DFT results

- HfNi3Pt4 (I4/mmm): r2SCAN meta-GGA PDOS(EF) of hafnium 5d orbitals per eV per atom of Hf 0.33, PDOS(EF) of nickel 3d orbitals per eV per atom of Ni 1.43, PDOS(EF) of platinum 5d orbitals per eV per atom of Pt 0.54
- LaAmZr2O7 (Imma): r2SCAN meta-GGA nearest-neighbour Zr–O distance 2.10 Å, nearest-neighbour Am–O distance 2.29 Å, nearest-neighbour La–O distance 2.36 Å